r2SCAN+rVV10 gives a surface O atom (bonded to Ir, and to C of the adsorbate; 0.9 Å above the adsorbate-free surface's top heavy atom) beside intact adsorbed CF3 on Ir(111), with a quarter layer of O in fcc hollows (2×2) (coverage 0.98 per nm²) (remark: a bond of the surface opens) an O-Ir bond distance of 2.08 angstrom and an interatomic distance of the O-C bond (substrate to adsorbate) of 1.27 angstrom.